Crystal, System, Functional, Remark, Harmonic vibrational wavenumber [cm-1]
4H-SiC, "Si-vacancy pair (Si(C)–V(C)), 4H polytype, charge -1, C1 symmetry, local vibrational mode: the highest of 2, mainly a stretch of Si-Si, in a phonon gap", PBEsol at r2SCAN's lattice, "its lab check passed, but had no case like this", 639